Relaxed structures from a DFT study of these cases:
- a 2-atom Bi cluster on bare Si(100), with buckled dimers (p(2×2))
- a single Bi adatom on bare Si(100), with buckled dimers (p(2×2))
- a 3-atom Bi cluster on bare Si(100), with buckled dimers (p(2×2))
- a 4-atom Bi cluster on bare Si(100), with buckled dimers (p(2×2))
- a 5-atom Bi cluster on bare Si(100), with buckled dimers (p(2×2))
- a 6-atom Bi cluster on bare Si(100), with buckled dimers (p(2×2))

They can include metastable forms and reference structures, such as a clean host or a free molecule. Learned potentials proposed many of the starting structures, and made any amorphous part.

A slab (BiH16Si56, net moment 1 μB), relaxed in r2SCAN+rVV10 with the first 32 atoms held:
73
Lattice="10.8715 0 0 0 10.8715 0 0 0 27.7" pbc="T T F"
H 0.814 0.798 2.007
H 6.227 0.815 2
H 1.92 1.904 2.007
H 7.338 1.927 2
H 3.515 3.532 2.007
H 8.969 3.509 2
H 4.622 4.638 2.007
H 10.08 4.621 2
H 6.25 6.233 2.007
H 0.791 6.251 2
H 7.356 7.34 2.007
H 1.903 7.362 2
H 3.533 8.945 2
H 8.951 8.968 2.007
H 4.644 10.056 2
H 10.057 10.074 2.007
Si 0 0 2.928
Si 5.436 0 2.928
Si 2.718 2.718 2.928
Si 8.154 2.718 2.928
Si 0 5.436 2.928
Si 5.436 5.436 2.928
Si 2.718 8.154 2.928
Si 8.154 8.154 2.928
Si 4.077 1.359 4.287
Si 9.513 1.359 4.287
Si 1.359 4.077 4.287
Si 6.795 4.077 4.287
Si 4.077 6.795 4.287
Si 9.513 6.795 4.287
Si 1.359 9.513 4.287
Si 6.795 9.513 4.287
Si 8.143 0.013 5.64
Si 5.478 2.679 5.64
Si 10.825 2.764 5.646
Si 2.705 5.447 5.639
Si 8.167 5.423 5.648
Si 0.04 8.112 5.64
Si 5.399 8.191 5.646
Si 2.728 10.862 5.648
Si 1.336 1.382 6.907
Si 4.093 4.06 6.901
Si 6.78 6.81 6.914
Si 9.531 9.497 6.901
Si 6.819 1.347 7.086
Si 9.494 4.095 7.109
Si 1.372 6.77 7.086
Si 4.061 9.529 7.096
Si 2.723 2.716 8.232
Si 5.457 5.407 8.229
Si 8.184 8.133 8.226
Si 0.003 10.867 8.233
Si 5.434 0.017 8.489
Si 8.148 2.711 8.513
Si 0.008 5.441 8.512
Si 2.701 8.156 8.489
Si 4.152 6.729 9.719
Si 6.862 9.436 9.715
Si 9.674 1.368 9.768
Si 4.081 1.507 9.768
Si 1.351 3.915 9.767
Si 6.65 4.084 9.754
Si 9.505 6.937 9.752
Si 1.212 9.507 9.768
Si 2.022 0.695 10.489
Si 3.421 4.665 10.501
Si 8.926 10.168 10.5
Si 7.688 5.901 10.824
Si 6.019 7.572 10.861
Si 0.451 2.268 11.228
Si 5.025 3.14 11.223
Si 10.45 8.562 11.22
Bi 6.874 6.729 13.238

A slab (BiH16Si56, net moment 1 μB), relaxed in r2SCAN+rVV10 with the first 32 atoms held:
73
Lattice="10.8715 0 0 0 10.8715 0 0 0 27.7" pbc="T T F"
H 0.814 0.798 2.007
H 6.227 0.815 2
H 1.92 1.904 2.007
H 7.338 1.927 2
H 3.515 3.532 2.007
H 8.969 3.509 2
H 4.622 4.638 2.007
H 10.08 4.621 2
H 6.25 6.233 2.007
H 0.791 6.251 2
H 7.356 7.34 2.007
H 1.903 7.362 2
H 3.533 8.945 2
H 8.951 8.968 2.007
H 4.644 10.056 2
H 10.057 10.074 2.007
Si 0 0 2.928
Si 5.436 0 2.928
Si 2.718 2.718 2.928
Si 8.154 2.718 2.928
Si 0 5.436 2.928
Si 5.436 5.436 2.928
Si 2.718 8.154 2.928
Si 8.154 8.154 2.928
Si 4.077 1.359 4.287
Si 9.513 1.359 4.287
Si 1.359 4.077 4.287
Si 6.795 4.077 4.287
Si 4.077 6.795 4.287
Si 9.513 6.795 4.287
Si 1.359 9.513 4.287
Si 6.795 9.513 4.287
Si 5.466 2.69 5.64
Si 10.858 2.752 5.636
Si 8.163 5.427 5.638
Si 0.036 8.113 5.646
Si 5.39 8.197 5.649
Si 2.732 10.863 5.64
Si 8.15 10.86 5.638
Si 2.691 5.459 5.658
Si 1.365 1.38 6.924
Si 4.092 4.075 6.926
Si 6.79 6.823 6.916
Si 9.527 9.478 6.93
Si 6.797 1.318 7.047
Si 9.528 4.105 7.051
Si 1.348 6.785 7.12
Si 4.045 9.538 7.097
Si 10.867 0.012 8.23
Si 5.348 5.549 8.232
Si 2.715 2.752 8.265
Si 8.152 8.143 8.274
Si 8.2 2.672 8.365
Si 5.44 0.002 8.492
Si 10.824 5.446 8.535
Si 2.686 8.184 8.506
Si 6.753 4.113 9.51
Si 9.632 1.362 9.737
Si 4.045 1.453 9.78
Si 1.35 3.96 9.755
Si 4.176 6.853 9.781
Si 9.415 6.897 9.831
Si 6.756 9.363 9.761
Si 1.175 9.518 9.774
Si 1.946 0.716 10.516
Si 8.804 10.183 10.473
Si 4.871 3.393 10.848
Si 3.16 5.01 10.802
Si 7.398 6.092 10.818
Si 0.39 2.313 11.185
Si 10.368 8.615 11.194
Si 5.785 7.791 11.261
Bi 7.186 3.757 12.175

A slab (BiH16Si56, net moment 1 μB), relaxed in PBEsol with the first 32 atoms held:
73
Lattice="10.8715 0 0 0 10.8715 0 0 0 27.7" pbc="T T F"
H 0.814 0.798 2.007
H 6.227 0.815 2
H 1.92 1.904 2.007
H 7.338 1.927 2
H 3.515 3.532 2.007
H 8.969 3.509 2
H 4.622 4.638 2.007
H 10.08 4.621 2
H 6.25 6.233 2.007
H 0.791 6.251 2
H 7.356 7.34 2.007
H 1.903 7.362 2
H 3.533 8.945 2
H 8.951 8.968 2.007
H 4.644 10.056 2
H 10.057 10.074 2.007
Si 0 0 2.928
Si 5.436 0 2.928
Si 2.718 2.718 2.928
Si 8.154 2.718 2.928
Si 0 5.436 2.928
Si 5.436 5.436 2.928
Si 2.718 8.154 2.928
Si 8.154 8.154 2.928
Si 4.077 1.359 4.287
Si 9.513 1.359 4.287
Si 1.359 4.077 4.287
Si 6.795 4.077 4.287
Si 4.077 6.795 4.287
Si 9.513 6.795 4.287
Si 1.359 9.513 4.287
Si 6.795 9.513 4.287
Si 8.144 0.011 5.635
Si 5.48 2.678 5.637
Si 10.823 2.767 5.643
Si 2.707 5.446 5.635
Si 8.167 5.423 5.643
Si 0.041 8.11 5.637
Si 5.396 8.194 5.645
Si 2.727 10.863 5.643
Si 1.335 1.383 6.903
Si 4.094 4.059 6.898
Si 6.78 6.809 6.91
Si 9.531 9.496 6.898
Si 6.822 1.344 7.075
Si 9.492 4.098 7.101
Si 1.374 6.768 7.075
Si 4.058 9.532 7.088
Si 2.724 2.715 8.226
Si 5.458 5.409 8.226
Si 8.181 8.132 8.225
Si 0.003 10.866 8.227
Si 5.429 0.024 8.47
Si 8.15 2.708 8.495
Si 0.011 5.44 8.495
Si 2.695 8.161 8.471
Si 6.643 4.064 9.735
Si 4.143 6.734 9.696
Si 9.525 6.946 9.734
Si 6.856 9.447 9.695
Si 9.686 1.385 9.754
Si 4.094 1.517 9.756
Si 1.334 3.904 9.753
Si 1.2 9.495 9.758
Si 2.013 0.705 10.426
Si 3.426 4.646 10.433
Si 8.944 10.165 10.433
Si 7.696 5.894 10.771
Si 6.03 7.561 10.819
Si 0.455 2.265 11.236
Si 5.026 3.146 11.228
Si 10.443 8.563 11.229
Bi 6.882 6.713 13.182

A slab (BiH16Si56, net moment 1 μB), relaxed in rev-vdW-DF2 with the first 32 atoms held:
73
Lattice="10.8715 0 0 0 10.8715 0 0 0 27.7" pbc="T T F"
H 0.814 0.798 2.007
H 6.227 0.815 2
H 1.92 1.904 2.007
H 7.338 1.927 2
H 3.515 3.532 2.007
H 8.969 3.509 2
H 4.622 4.638 2.007
H 10.08 4.621 2
H 6.25 6.233 2.007
H 0.791 6.251 2
H 7.356 7.34 2.007
H 1.903 7.362 2
H 3.533 8.945 2
H 8.951 8.968 2.007
H 4.644 10.056 2
H 10.057 10.074 2.007
Si 0 0 2.928
Si 5.436 0 2.928
Si 2.718 2.718 2.928
Si 8.154 2.718 2.928
Si 0 5.436 2.928
Si 5.436 5.436 2.928
Si 2.718 8.154 2.928
Si 8.154 8.154 2.928
Si 4.077 1.359 4.287
Si 9.513 1.359 4.287
Si 1.359 4.077 4.287
Si 6.795 4.077 4.287
Si 4.077 6.795 4.287
Si 9.513 6.795 4.287
Si 1.359 9.513 4.287
Si 6.795 9.513 4.287
Si 8.144 0.012 5.648
Si 2.706 5.446 5.648
Si 5.477 2.68 5.65
Si 10.827 2.762 5.657
Si 8.167 5.423 5.657
Si 0.038 8.113 5.65
Si 5.4 8.19 5.657
Si 2.727 10.862 5.658
Si 1.338 1.38 6.932
Si 4.091 4.06 6.923
Si 6.782 6.808 6.936
Si 9.53 9.499 6.923
Si 6.82 1.346 7.099
Si 9.495 4.095 7.125
Si 1.373 6.77 7.099
Si 4.061 9.528 7.111
Si 2.725 2.715 8.265
Si 5.458 5.404 8.26
Si 8.185 8.132 8.259
Si 0.003 10.865 8.266
Si 5.433 0.019 8.508
Si 8.15 2.708 8.533
Si 0.011 5.44 8.533
Si 2.699 8.158 8.509
Si 6.861 9.444 9.75
Si 9.676 1.376 9.807
Si 4.091 1.508 9.807
Si 1.344 3.914 9.806
Si 6.649 4.071 9.787
Si 4.147 6.73 9.751
Si 9.518 6.94 9.786
Si 1.21 9.497 9.808
Si 2.024 0.694 10.533
Si 3.421 4.66 10.55
Si 8.93 10.17 10.551
Si 7.699 5.891 10.858
Si 6.022 7.569 10.894
Si 0.44 2.279 11.305
Si 5.044 3.127 11.3
Si 10.461 8.545 11.301
Bi 6.881 6.716 13.291

A slab (Bi2H16Si56), relaxed in r2SCAN+rVV10 with the first 32 atoms held:
74
Lattice="10.8715 0 0 0 10.8715 0 0 0 27.7" pbc="T T F"
H 0.814 0.798 2.007
H 6.227 0.815 2
H 1.92 1.904 2.007
H 7.338 1.927 2
H 3.515 3.532 2.007
H 8.969 3.509 2
H 4.622 4.638 2.007
H 10.08 4.621 2
H 6.25 6.233 2.007
H 0.791 6.251 2
H 7.356 7.34 2.007
H 1.903 7.362 2
H 3.533 8.945 2
H 8.951 8.968 2.007
H 4.644 10.056 2
H 10.057 10.074 2.007
Si 0 0 2.928
Si 5.436 0 2.928
Si 2.718 2.718 2.928
Si 8.154 2.718 2.928
Si 0 5.436 2.928
Si 5.436 5.436 2.928
Si 2.718 8.154 2.928
Si 8.154 8.154 2.928
Si 4.077 1.359 4.287
Si 9.513 1.359 4.287
Si 1.359 4.077 4.287
Si 6.795 4.077 4.287
Si 4.077 6.795 4.287
Si 9.513 6.795 4.287
Si 1.359 9.513 4.287
Si 6.795 9.513 4.287
Si 8.146 0.011 5.644
Si 5.47 2.685 5.641
Si 10.837 2.751 5.641
Si 8.162 5.425 5.643
Si 2.703 5.458 5.643
Si 0.04 8.123 5.645
Si 5.396 8.185 5.644
Si 2.733 10.849 5.643
Si 1.343 1.362 6.904
Si 4.093 4.074 6.904
Si 6.773 6.803 6.919
Si 9.535 9.505 6.919
Si 6.809 1.342 7.08
Si 9.499 4.094 7.08
Si 1.381 6.8 7.097
Si 4.055 9.508 7.097
Si 2.718 2.718 8.195
Si 8.154 8.154 8.238
Si 5.41 5.453 8.254
Si 0.026 10.855 8.254
Si 8.154 2.718 8.482
Si 10.852 5.461 8.475
Si 2.718 8.154 8.544
Si 5.456 10.847 8.475
Si 9.585 1.305 9.748
Si 4.012 1.418 9.659
Si 1.424 4.018 9.659
Si 6.723 4.131 9.748
Si 4.221 6.776 9.793
Si 9.521 6.952 9.776
Si 6.787 9.356 9.776
Si 1.216 9.532 9.793
Si 7.451 6.2 10.512
Si 8.857 10.108 10.512
Si 2.224 0.516 10.838
Si 0.579 2.206 10.848
Si 4.858 3.231 10.847
Si 3.212 4.921 10.837
Si 5.851 7.733 11.243
Si 10.456 8.575 11.241
Bi 1.663 1.627 13.254
Bi 3.774 3.81 13.254

A slab (Bi2H16Si56), relaxed in PBEsol with the first 32 atoms held:
74
Lattice="10.8715 0 0 0 10.8715 0 0 0 27.7" pbc="T T F"
H 0.814 0.798 2.007
H 6.227 0.815 2
H 1.92 1.904 2.007
H 7.338 1.927 2
H 3.515 3.532 2.007
H 8.969 3.509 2
H 4.622 4.638 2.007
H 10.08 4.621 2
H 6.25 6.233 2.007
H 0.791 6.251 2
H 7.356 7.34 2.007
H 1.903 7.362 2
H 3.533 8.945 2
H 8.951 8.968 2.007
H 4.644 10.056 2
H 10.057 10.074 2.007
Si 0 0 2.928
Si 5.436 0 2.928
Si 2.718 2.718 2.928
Si 8.154 2.718 2.928
Si 0 5.436 2.928
Si 5.436 5.436 2.928
Si 2.718 8.154 2.928
Si 8.154 8.154 2.928
Si 4.077 1.359 4.287
Si 9.513 1.359 4.287
Si 1.359 4.077 4.287
Si 6.795 4.077 4.287
Si 4.077 6.795 4.287
Si 9.513 6.795 4.287
Si 1.359 9.513 4.287
Si 6.795 9.513 4.287
Si 8.147 0.011 5.638
Si 5.47 2.685 5.639
Si 10.838 2.751 5.639
Si 8.161 5.426 5.638
Si 2.703 5.458 5.639
Si 0.042 8.122 5.641
Si 5.394 8.186 5.641
Si 2.733 10.85 5.639
Si 1.345 1.361 6.902
Si 4.091 4.075 6.902
Si 6.77 6.8 6.914
Si 9.538 9.508 6.914
Si 6.81 1.341 7.069
Si 9.498 4.096 7.069
Si 1.385 6.801 7.088
Si 4.051 9.507 7.088
Si 2.718 2.718 8.198
Si 8.154 8.154 8.225
Si 5.409 5.449 8.251
Si 0.028 10.858 8.251
Si 8.154 2.718 8.461
Si 10.846 5.469 8.454
Si 2.718 8.154 8.533
Si 5.462 10.839 8.455
Si 4.021 1.407 9.639
Si 1.416 4.03 9.639
Si 9.577 1.306 9.731
Si 6.731 4.131 9.731
Si 4.234 6.792 9.78
Si 9.534 6.968 9.759
Si 6.773 9.34 9.759
Si 1.202 9.516 9.78
Si 7.445 6.223 10.446
Si 8.863 10.085 10.446
Si 2.217 0.511 10.798
Si 0.581 2.204 10.814
Si 4.855 3.233 10.814
Si 3.219 4.926 10.798
Si 10.453 8.576 11.25
Si 5.855 7.732 11.25
Bi 1.672 1.633 13.215
Bi 3.764 3.803 13.215

A slab (Bi2H16Si56), relaxed in rev-vdW-DF2 with the first 32 atoms held:
74
Lattice="10.8715 0 0 0 10.8715 0 0 0 27.7" pbc="T T F"
H 0.814 0.798 2.007
H 6.227 0.815 2
H 1.92 1.904 2.007
H 7.338 1.927 2
H 3.515 3.532 2.007
H 8.969 3.509 2
H 4.622 4.638 2.007
H 10.08 4.621 2
H 6.25 6.233 2.007
H 0.791 6.251 2
H 7.356 7.34 2.007
H 1.903 7.362 2
H 3.533 8.945 2
H 8.951 8.968 2.007
H 4.644 10.056 2
H 10.057 10.074 2.007
Si 0 0 2.928
Si 5.436 0 2.928
Si 2.718 2.718 2.928
Si 8.154 2.718 2.928
Si 0 5.436 2.928
Si 5.436 5.436 2.928
Si 2.718 8.154 2.928
Si 8.154 8.154 2.928
Si 4.077 1.359 4.287
Si 9.513 1.359 4.287
Si 1.359 4.077 4.287
Si 6.795 4.077 4.287
Si 4.077 6.795 4.287
Si 9.513 6.795 4.287
Si 1.359 9.513 4.287
Si 6.795 9.513 4.287
Si 8.146 0.011 5.652
Si 5.469 2.687 5.652
Si 10.839 2.749 5.652
Si 8.162 5.425 5.652
Si 2.704 5.458 5.652
Si 0.039 8.124 5.656
Si 5.397 8.184 5.655
Si 2.732 10.85 5.653
Si 1.344 1.359 6.928
Si 4.093 4.077 6.928
Si 6.775 6.802 6.941
Si 9.532 9.506 6.941
Si 6.808 1.342 7.095
Si 9.5 4.095 7.095
Si 1.382 6.8 7.112
Si 4.054 9.508 7.112
Si 2.718 2.718 8.228
Si 5.411 5.454 8.286
Si 8.154 8.154 8.27
Si 0.025 10.853 8.286
Si 8.154 2.718 8.502
Si 10.85 5.464 8.496
Si 5.457 10.844 8.496
Si 2.718 8.154 8.567
Si 4.017 1.415 9.695
Si 1.42 4.021 9.695
Si 9.58 1.306 9.785
Si 6.728 4.131 9.785
Si 4.229 6.79 9.83
Si 9.529 6.955 9.814
Si 6.778 9.352 9.814
Si 1.208 9.518 9.83
Si 7.454 6.204 10.563
Si 8.854 10.104 10.562
Si 2.223 0.507 10.874
Si 0.571 2.212 10.9
Si 4.865 3.225 10.9
Si 3.214 4.929 10.874
Si 5.84 7.747 11.323
Si 10.467 8.561 11.323
Bi 1.661 1.62 13.322
Bi 3.775 3.817 13.322

A slab (Bi3H16Si56, net moment 1 μB), relaxed in r2SCAN+rVV10 with the first 32 atoms held:
75
Lattice="10.8715 0 0 0 10.8715 0 0 0 27.7" pbc="T T F"
H 0.814 0.798 2.007
H 6.227 0.815 2
H 1.92 1.904 2.007
H 7.338 1.927 2
H 3.515 3.532 2.007
H 8.969 3.509 2
H 4.622 4.638 2.007
H 10.08 4.621 2
H 6.25 6.233 2.007
H 0.791 6.251 2
H 7.356 7.34 2.007
H 1.903 7.362 2
H 3.533 8.945 2
H 8.951 8.968 2.007
H 4.644 10.056 2
H 10.057 10.074 2.007
Si 0 0 2.928
Si 5.436 0 2.928
Si 2.718 2.718 2.928
Si 8.154 2.718 2.928
Si 0 5.436 2.928
Si 5.436 5.436 2.928
Si 2.718 8.154 2.928
Si 8.154 8.154 2.928
Si 4.077 1.359 4.287
Si 9.513 1.359 4.287
Si 1.359 4.077 4.287
Si 6.795 4.077 4.287
Si 4.077 6.795 4.287
Si 9.513 6.795 4.287
Si 1.359 9.513 4.287
Si 6.795 9.513 4.287
Si 8.137 0.02 5.643
Si 5.467 2.69 5.642
Si 10.849 2.741 5.648
Si 8.18 5.41 5.64
Si 2.698 5.453 5.643
Si 0.029 8.123 5.642
Si 5.404 8.186 5.639
Si 2.725 10.865 5.645
Si 1.351 1.367 6.947
Si 4.079 4.064 6.911
Si 6.792 6.798 6.892
Si 9.526 9.511 6.911
Si 6.808 1.362 7.088
Si 9.516 4.074 7.09
Si 1.357 6.782 7.088
Si 4.059 9.531 7.071
Si 5.434 5.439 8.202
Si 8.15 8.156 8.202
Si 10.842 0.013 8.272
Si 2.705 2.748 8.271
Si 5.42 0.014 8.471
Si 8.181 2.7 8.505
Si 0.018 5.409 8.505
Si 2.705 8.17 8.471
Si 6.72 4.144 9.681
Si 4.132 6.724 9.674
Si 9.445 6.87 9.681
Si 6.865 9.458 9.674
Si 9.646 1.333 9.811
Si 4.03 1.45 9.774
Si 1.385 3.944 9.811
Si 1.268 9.559 9.774
Si 1.95 0.768 10.544
Si 7.615 5.975 10.794
Si 5.945 7.645 10.794
Si 4.915 3.315 10.894
Si 3.226 4.958 10.887
Si 10.275 8.675 10.894
Si 8.631 10.364 10.887
Si 0.389 2.329 11.241
Bi 6.779 6.813 13.21
Bi 4.397 4.462 13.274
Bi 9.128 9.193 13.274

A slab (Bi3H16Si56, net moment 1 μB), relaxed in r2SCAN+rVV10 with the first 32 atoms held:
75
Lattice="10.8715 0 0 0 10.8715 0 0 0 27.7" pbc="T T F"
H 0.814 0.798 2.007
H 6.227 0.815 2
H 1.92 1.904 2.007
H 7.338 1.927 2
H 3.515 3.532 2.007
H 8.969 3.509 2
H 4.622 4.638 2.007
H 10.08 4.621 2
H 6.25 6.233 2.007
H 0.791 6.251 2
H 7.356 7.34 2.007
H 1.903 7.362 2
H 3.533 8.945 2
H 8.951 8.968 2.007
H 4.644 10.056 2
H 10.057 10.074 2.007
Si 0 0 2.928
Si 5.436 0 2.928
Si 2.718 2.718 2.928
Si 8.154 2.718 2.928
Si 0 5.436 2.928
Si 5.436 5.436 2.928
Si 2.718 8.154 2.928
Si 8.154 8.154 2.928
Si 4.077 1.359 4.287
Si 9.513 1.359 4.287
Si 1.359 4.077 4.287
Si 6.795 4.077 4.287
Si 4.077 6.795 4.287
Si 9.513 6.795 4.287
Si 1.359 9.513 4.287
Si 6.795 9.513 4.287
Si 5.48 2.652 5.628
Si 8.202 5.414 5.633
Si 2.67 5.458 5.633
Si 5.392 8.22 5.628
Si 2.724 0.014 5.658
Si 10.863 2.751 5.657
Si 0.009 8.121 5.657
Si 8.148 10.858 5.658
Si 4.045 4.017 6.83
Si 6.827 6.855 6.83
Si 1.371 1.4 6.982
Si 9.501 9.472 6.982
Si 6.814 1.317 7.092
Si 9.542 4.093 7.102
Si 1.33 6.779 7.102
Si 4.058 9.555 7.092
Si 5.436 5.436 7.954
Si 0 0 8.264
Si 2.748 2.775 8.334
Si 8.124 8.098 8.334
Si 8.181 2.696 8.445
Si 2.691 8.176 8.445
Si 5.436 0 8.542
Si 0 5.436 8.584
Si 6.686 4.207 9.443
Si 4.186 6.665 9.443
Si 9.644 1.354 9.782
Si 1.228 9.518 9.782
Si 4.112 1.508 9.851
Si 1.449 4.016 9.877
Si 9.423 6.856 9.877
Si 6.761 9.364 9.851
Si 2.023 0.715 10.545
Si 8.849 10.157 10.546
Si 5.071 3.405 10.943
Si 3.33 5.07 10.932
Si 7.542 5.802 10.932
Si 5.801 7.467 10.943
Si 0.456 2.285 11.184
Si 10.416 8.586 11.185
Bi 7.052 3.838 12.817
Bi 3.82 7.035 12.816
Bi 5.435 5.435 14.744

A slab (Bi3H16Si56, net moment 1 μB), relaxed in PBEsol with the first 32 atoms held:
75
Lattice="10.8715 0 0 0 10.8715 0 0 0 27.7" pbc="T T F"
H 0.814 0.798 2.007
H 6.227 0.815 2
H 1.92 1.904 2.007
H 7.338 1.927 2
H 3.515 3.532 2.007
H 8.969 3.509 2
H 4.622 4.638 2.007
H 10.08 4.621 2
H 6.25 6.233 2.007
H 0.791 6.251 2
H 7.356 7.34 2.007
H 1.903 7.362 2
H 3.533 8.945 2
H 8.951 8.968 2.007
H 4.644 10.056 2
H 10.057 10.074 2.007
Si 0 0 2.928
Si 5.436 0 2.928
Si 2.718 2.718 2.928
Si 8.154 2.718 2.928
Si 0 5.436 2.928
Si 5.436 5.436 2.928
Si 2.718 8.154 2.928
Si 8.154 8.154 2.928
Si 4.077 1.359 4.287
Si 9.513 1.359 4.287
Si 1.359 4.077 4.287
Si 6.795 4.077 4.287
Si 4.077 6.795 4.287
Si 9.513 6.795 4.287
Si 1.359 9.513 4.287
Si 6.795 9.513 4.287
Si 8.137 0.019 5.638
Si 5.469 2.689 5.639
Si 10.85 2.739 5.646
Si 8.18 5.41 5.638
Si 2.699 5.453 5.638
Si 0.029 8.121 5.639
Si 5.404 8.186 5.638
Si 2.722 10.868 5.641
Si 4.08 4.066 6.905
Si 6.792 6.798 6.893
Si 9.524 9.51 6.905
Si 1.351 1.367 6.95
Si 6.811 1.362 7.077
Si 9.517 4.073 7.079
Si 1.357 6.779 7.077
Si 4.057 9.533 7.06
Si 5.432 5.439 8.202
Si 8.151 8.158 8.202
Si 10.837 0.009 8.269
Si 2.71 2.753 8.269
Si 5.416 0.019 8.451
Si 8.189 2.693 8.488
Si 0.026 5.401 8.488
Si 2.699 8.174 8.451
Si 6.728 4.131 9.659
Si 4.118 6.73 9.656
Si 9.459 6.862 9.658
Si 6.86 9.473 9.656
Si 9.658 1.346 9.802
Si 4.038 1.452 9.761
Si 1.373 3.931 9.802
Si 1.267 9.552 9.761
Si 1.932 0.786 10.472
Si 7.614 5.976 10.751
Si 5.945 7.646 10.757
Si 4.914 3.326 10.873
Si 3.219 4.958 10.867
Si 10.264 8.676 10.873
Si 8.632 10.371 10.867
Si 0.387 2.331 11.256
Bi 4.424 4.506 13.238
Bi 6.784 6.809 13.168
Bi 9.085 9.167 13.238

A slab (Bi3H16Si56, net moment 1 μB), relaxed in rev-vdW-DF2 with the first 32 atoms held:
75
Lattice="10.8715 0 0 0 10.8715 0 0 0 27.7" pbc="T T F"
H 0.814 0.798 2.007
H 6.227 0.815 2
H 1.92 1.904 2.007
H 7.338 1.927 2
H 3.515 3.532 2.007
H 8.969 3.509 2
H 4.622 4.638 2.007
H 10.08 4.621 2
H 6.25 6.233 2.007
H 0.791 6.251 2
H 7.356 7.34 2.007
H 1.903 7.362 2
H 3.533 8.945 2
H 8.951 8.968 2.007
H 4.644 10.056 2
H 10.057 10.074 2.007
Si 0 0 2.928
Si 5.436 0 2.928
Si 2.718 2.718 2.928
Si 8.154 2.718 2.928
Si 0 5.436 2.928
Si 5.436 5.436 2.928
Si 2.718 8.154 2.928
Si 8.154 8.154 2.928
Si 4.077 1.359 4.287
Si 9.513 1.359 4.287
Si 1.359 4.077 4.287
Si 6.795 4.077 4.287
Si 4.077 6.795 4.287
Si 9.513 6.795 4.287
Si 1.359 9.513 4.287
Si 6.795 9.513 4.287
Si 8.138 0.019 5.652
Si 5.467 2.69 5.652
Si 10.85 2.74 5.657
Si 8.178 5.412 5.651
Si 2.7 5.451 5.652
Si 0.028 8.123 5.652
Si 5.406 8.184 5.65
Si 2.725 10.865 5.652
Si 4.078 4.064 6.932
Si 6.792 6.798 6.919
Si 9.527 9.511 6.932
Si 1.353 1.365 6.965
Si 6.809 1.362 7.101
Si 9.515 4.074 7.102
Si 1.357 6.781 7.101
Si 4.059 9.531 7.084
Si 5.432 5.436 8.237
Si 8.154 8.158 8.237
Si 10.843 0.015 8.299
Si 2.704 2.747 8.299
Si 5.419 0.015 8.491
Si 8.186 2.696 8.524
Si 0.022 5.404 8.524
Si 2.704 8.171 8.491
Si 6.724 4.133 9.715
Si 4.121 6.724 9.71
Si 9.457 6.865 9.715
Si 6.866 9.469 9.71
Si 9.656 1.345 9.845
Si 4.032 1.446 9.808
Si 1.374 3.933 9.845
Si 1.273 9.558 9.808
Si 1.946 0.773 10.595
Si 7.623 5.967 10.829
Si 5.942 7.648 10.826
Si 4.918 3.31 10.941
Si 3.214 4.956 10.933
Si 10.28 8.672 10.941
Si 8.634 10.377 10.933
Si 0.371 2.348 11.328
Bi 4.386 4.458 13.342
Bi 6.781 6.81 13.264
Bi 9.133 9.204 13.343

A slab (Bi3H16Si56, net moment 1 μB), relaxed in PBEsol with the first 32 atoms held:
75
Lattice="10.8715 0 0 0 10.8715 0 0 0 27.7" pbc="T T F"
H 0.814 0.798 2.007
H 6.227 0.815 2
H 1.92 1.904 2.007
H 7.338 1.927 2
H 3.515 3.532 2.007
H 8.969 3.509 2
H 4.622 4.638 2.007
H 10.08 4.621 2
H 6.25 6.233 2.007
H 0.791 6.251 2
H 7.356 7.34 2.007
H 1.903 7.362 2
H 3.533 8.945 2
H 8.951 8.968 2.007
H 4.644 10.056 2
H 10.057 10.074 2.007
Si 0 0 2.928
Si 5.436 0 2.928
Si 2.718 2.718 2.928
Si 8.154 2.718 2.928
Si 0 5.436 2.928
Si 5.436 5.436 2.928
Si 2.718 8.154 2.928
Si 8.154 8.154 2.928
Si 4.077 1.359 4.287
Si 9.513 1.359 4.287
Si 1.359 4.077 4.287
Si 6.795 4.077 4.287
Si 4.077 6.795 4.287
Si 9.513 6.795 4.287
Si 1.359 9.513 4.287
Si 6.795 9.513 4.287
Si 5.484 2.649 5.625
Si 8.204 5.413 5.628
Si 2.668 5.459 5.628
Si 5.388 8.223 5.625
Si 2.722 0.017 5.654
Si 10.862 2.753 5.655
Si 0.01 8.119 5.655
Si 8.15 10.855 5.654
Si 4.04 4.012 6.82
Si 6.832 6.86 6.82
Si 1.373 1.405 6.982
Si 9.499 9.468 6.982
Si 6.816 1.312 7.083
Si 9.543 4.096 7.095
Si 1.329 6.776 7.095
Si 4.056 9.56 7.083
Si 5.436 5.436 7.933
Si 0 0 8.254
Si 2.752 2.776 8.336
Si 8.12 8.096 8.336
Si 8.184 2.693 8.426
Si 2.687 8.179 8.426
Si 5.436 0 8.529
Si 0 5.436 8.575
Si 6.69 4.205 9.419
Si 4.182 6.667 9.419
Si 9.65 1.366 9.762
Si 4.124 1.511 9.841
Si 6.748 9.361 9.841
Si 1.222 9.506 9.762
Si 1.44 4.011 9.868
Si 9.432 6.861 9.869
Si 2.012 0.726 10.471
Si 8.86 10.146 10.471
Si 5.072 3.418 10.924
Si 3.328 5.066 10.907
Si 7.544 5.806 10.907
Si 5.799 7.455 10.924
Si 0.452 2.282 11.183
Si 10.42 8.59 11.183
Bi 7.044 3.855 12.794
Bi 3.827 7.017 12.794
Bi 5.433 5.434 14.715
